## Co1 La3 (001) [Pnma], thickness t = 13.0 Å
AM05 results
work function: 1.6 eV

## Ba2 Cu4 Zn5 (100) [C2/m], thickness t = 15.3 Å
optPBE-vdW results
work function: 2.7 eV

## Ge1 Mg4 Rh2 Sn1 (11-20) [P-6m2], thickness t = 6.6 Å
DFT-r2SCAN results
work function: 4.1 eV

## SrPtIn, (001) film, about 14 Å thick (on the ordered crystal's own axes), with Cu for the outermost Pt
DFT-r2SCAN results
work function: 3.4 eV

## Al2 Cu1 Ni1 (11-20) [R3m], thickness t = 8.2 Å
r2SCAN+rVV10 results
work function: 4.4 eV

## Ca1 Mg1 Y1 Zn1 (110) [P4mm], thickness t = 12.6 Å
SCAN+rVV10 results
work function: 3.3 eV

## Al1 Au2 Ba6 (100) [Fmmm], thickness t = 5.7 Å
DFT-r2SCAN results
work function: 2.4 eV

## Ba1 Ga1 (100) [I4/mmm], thickness t = 11.0 Å
DFT-r2SCAN results
work function: 3.1 eV